Crystal & Space group & Case & Theory & Remark & Result \\
\hline
ordered Pt$_2$Ge$_{0.2}$Si$_{0.8}$ & No. 12 & - & HSE06 hybrid DFT & - & calculated band gap 0.00 eV \\
Pt5NiCu6 & Immm & - & PET-OMat-S (machine-learned potential) & without LO-TO splitting & highest zone-center phonon 228 cm-1 \\
Y2RhPd & P4/mmm & - & rMS-RPBEl & - & density of states within about 0.4 eV of the Fermi level 0.554 states/eV per atom \\
InSbSe$_3$ & No. 36 & - & PET-MAD-S 1.6+D3(BJ) (machine-learned potential) & - & formation energy -0.48 eV/atom \\
trinickel aluminide (Ni$_3$Al) & No. 194 & neutral Al$_\text{Ni}$ defect, 24 atoms/cell & HSE06 hybrid DFT & doubtful & net spin moment of the cell 6.867 μB \\
ordered V$_7$W$_{0.5}$Mo$_{0.5}$ & No. 65 & neutral v$_\text{V}$ defect (site 5 of 6), vs. pure elements, 32 atoms/cell & HSE06 hybrid DFT & doubtful: it includes the strain energy of another functional's geometry & formation energy 3.23 eV \\
SbTeBr & P3m1 & S substituting for Te, 1 in 9 & HSE06+D3(BJ) & - & calculated widest gap near the Fermi level 1.309 eV; calculated gap between filled and empty levels 1.309 eV \\
InCu5Ga2 & I4/mmm & - & PET-OMAD-S (machine-learned potential) & doubtful: it relaxed to a cell whose proportions differ from the given one's by over 8% & formation energy 0.00 eV/atom \\
PtIn$_2$ & No. 225 & Pd$_\text{In}$ defect, substituted fraction x = 1/16 & TPSS & doubtful & density of states within about 0.4 eV of the Fermi level 0.373 states/eV per atom \\
ZrUS$_2$Se$_2$ & No. 31 & - & r2SCAN+SOC & - & magnetic moment 0.32 μB/atom \\
Sc2SbSe & Pnma & Sn substituting for Sb, 1 in 8 & HISS & - & density of states within about 0.4 eV of the Fermi level 0.349 states/eV per atom \\
Sn3Ge2S5Se5 & Cm & - & SevenNet-l3i5+D3(BJ) (machine-learned potential) & - & bulk modulus 29 GPa \\